tetragonal HfO2 (P42/nmc) (epitaxial constraint: polar phase (101), biaxial strain +3%, orientation chosen by lowest energy for this phase) was studied in HSE06 on r2SCAN+rVV10 geometries (remark: not checked against measurements; the tetragonal cell is distorted, and is tetragonal only on average), where its calculated Eg equals 6.51 eV.

Within rev-vdW-DF2//r2SCAN+rVV10, the reaction O-H* + WCl5 → O-WCl4* + HCl at a full inhibitor layer of acetic acid (bound by AcOH + OH* → C2H3O2* + H2O; 5.4 per nm²), less one molecule per cell, on OH-terminated amorphous Al2O3 (7.2 OH nm⁻²) (1.11 nm² supercell) (remark: not checked against measurements; from a constrained structure, not a true saddle; one patch of a glass that a learned potential made; the reference layer relaxed to a lower form; the slab has a lower form) is found to have a ΔETS (vs. separated reactants) of 1.66 eV, an Ea from the adsorbed state of 3.08 eV and a change in transition-state energy due to the inhibitor (inhibited − uninhibited, most favorable site on each) of 2.87 eV.

An O atom (bonded to 1 In and 2 Ga; to 2 Ga and 1 Zn without the defect; 2.51 Å from the defect) at an O vacancy (charge 0; the missing O was bonded to 1 In, 1 Ga and 1 Zn; nearest metals Zn at 1.7 Å, Ga at 1.7 Å, In at 2.5 Å, Ga at 2.6 Å and In at 2.9 Å) in InGaZnO4 (amorphous) was studied in LAK on r2SCAN geometries (remark: such values missed their lab check; a learned potential made the glass; includes a lasting rearrangement of the glass), where its ¹⁷O quadrupolar coupling constant C_Q equals 4.48 MHz.

the Cl-loss channel forming POCl2⁻ in DEA to gaseous POCl3 was studied in ωB97M-V//ωB97X-D3(BJ) (remark: not checked against measurements), where its thermodynamic threshold (T = 0 K) equals -0.01 eV.